crystal  theory  remark  result
Mo(NH2)F5 adsorbed on the Mo/N-terminated (001) surface of β-Mo2N  r²SCAN+rVV10//rev-vdW-DF2  the same calculation in rev-vdW-DF2 missed its lab check; may include the slab's own magnetism  formation energy w.r.t. Mo(s) + HF(g) + NH3(g) + H2(g) -6.52 eV
CH2CHCHC* on Ir(111)  RPBE//rev-vdW-DF2  the same calculation in rev-vdW-DF2 missed its lab check  E_form using CH4 gas and H2 gas as references 4.61 eV